Simulation summary

## ZrCuSi$_2$ [P4/nmm, No. 129]
PBE results
lowest optical phonon at the zone centre (negative if imaginary): 137.5 cm⁻¹

## tetragonal PbTiO$_3$, uniaxially strained by +0.75% along [110]
PBE results
lowest optical phonon at the zone centre (negative if imaginary): 93.56 cm⁻¹
mean electronic relative permittivity: 6.169
long-wavelength refractive index (mean over directions): 2.484
measured: unstrained PbTiO3 (P4mm): electronic permittivity = 7 (300 K); unstrained PbTiO3 (tetragonal, P4mm): refractive index = 2.75 (at 589 nm)

## CSi5 [P31m]
PBE results
lowest optical phonon at the zone centre (negative if imaginary): 119.3 cm⁻¹

## CoAl$_3$ [Pm$\bar{3}$m, No. 221], +3% axial strain along [111] at fixed cross-section
CHGNet 0.3.0 (machine-learned potential) results
lowest optical phonon at the zone centre (negative if imaginary): -154.6 cm⁻¹

## In$_2$Fe$_2$CSe [P4mm, No. 99]
PET-OMat-S (machine-learned potential) results
lowest optical phonon at the zone centre (negative if imaginary): 31.03 cm⁻¹

## PbO, sheet, +2% uniaxial strain along a shortest lattice vector
SevenNet-0+D3(BJ) (machine-learned potential) results
lowest optical phonon at the zone centre (negative if imaginary): -65.78 cm⁻¹

## BeZn3Te4 [P3m1], +5.4% shear strain between [1-100] and [0001]
PBEsol results
lowest optical phonon at the zone centre (negative if imaginary): 32.11 cm⁻¹

## K$_5$RbS$_6$ [Amm2, No. 38], ε$_{biax}$ = -4.5% in the (100) plane
PBE results
lowest optical phonon at the zone centre (negative if imaginary): 72.25 cm⁻¹
mean electronic relative permittivity: 3.112

## ordered Cd$_{0.5}$Zn$_{0.5}$Te [P3m1, No. 156], ε$_{biax}$ = -0.8% in the (0001) plane
bond-order (force field) results
lowest optical phonon at the zone centre (negative if imaginary): 61.88 cm⁻¹

## delafossite ScCuO$_2$ [R$\bar{3}$m, No. 166], under 4.5 GPa
PBEsol results
lowest optical phonon at the zone centre (negative if imaginary): 129.6 cm⁻¹
mean electronic relative permittivity: 6.155
long-wavelength refractive index (mean over directions): 2.481
birefringence (extraordinary less ordinary index): -0.171

## CaCN$_2$ [R$\bar{3}$m, No. 166], sheared by +1.5% between the [0001] and [1$\bar{1}$00] axes
PBE results
lowest optical phonon at the zone centre (negative if imaginary): 235.6 cm⁻¹
mean electronic relative permittivity: 3.346
long-wavelength refractive index (mean over directions): 1.829

## NbMo$_2$Si$_6$ [C2/m, No. 12]
PET-MAD-S 1.6 (machine-learned potential) results
lowest optical phonon at the zone centre (negative if imaginary): 167.1 cm⁻¹

## ordered ZnTe$_{0.5}$Se$_{0.5}$ [P$\bar{4}$m2, No. 115], ε$_{biax}$ = -0.5% in the (100) plane
PBE results
lowest optical phonon at the zone centre (negative if imaginary): 58.87 cm⁻¹

## NaYAsBr [R3m], +2% biaxial strain in the (0001) plane
PET-OMAD-S (machine-learned potential) results
lowest optical phonon at the zone centre (negative if imaginary): 75.44 cm⁻¹

## GaAl$_2$Sb$_3$ [P3m1, No. 156], ε$_{biax}$ = +2.4% in the (10$\bar{1}$0) plane
PET-OMAD-S+D3(BJ) (machine-learned potential) results
lowest optical phonon at the zone centre (negative if imaginary): 43.47 cm⁻¹

## BaFe2ZrO6 [R3]
SevenNet-0 (machine-learned potential) results
lowest optical phonon at the zone centre (negative if imaginary): 113.3 cm⁻¹